Computed values

When the N–Ti complex (N_{O}–Ti_{Hf}) in ZrHfO₄ (Pc, No. 7) (polar orthorhombic phase, Hf and Zr in alternate (001) planes, charge 0, spin 1/2, on the O site with 2 Hf and 1 Zr at a mean 2.11 Å, about C1 symmetry, nucleus: O with 1 Hf at 2.10 Å, 2 Zr at 2.10 to 2.23 Å and 1 Ti at 2.32 Å, 2.69 Å from the atom with the most spin) is calculated with hybrid DFT (HSE06) (remark: this charge is never the stable one), the principal component of A(¹⁷O) with the smallest absolute value is -12.8 MHz, the intermediate-magnitude principal value of the ¹⁷O hyperfine tensor is -13.0 MHz, the principal component of A(¹⁷O) with the largest absolute value is -31.4 MHz and the core-polarization contribution to the ¹⁷O isotropic hyperfine coupling constant is 4.80 MHz.